Crystal  System  Theory  Remark  Result
rutile modification of TiO₂  (110) film strained 25% of the way to the lattice of IrO2, space group Cmm2  PBEsol  not checked against measurements  deformation energy vs. the unstressed lattice 11.2 meV per formula unit; average in-plane stress σ_avg (> 0 for tension) 2.5 GPa; film in-plane strain set through the basal cell parameter (positive in tension) -0.66 %; in-plane film strain due to the mismatch in c (positive if tensile) 1.83 %
RP Sr₃Ti₂O₇  (001) film at -3% biaxial strain, space group Ccce  r2SCAN+rVV10  not checked against measurements  deformation energy vs. the unstressed lattice 282.4 meV per formula unit; average in-plane stress σ_avg (> 0 for tension) -9.3 GPa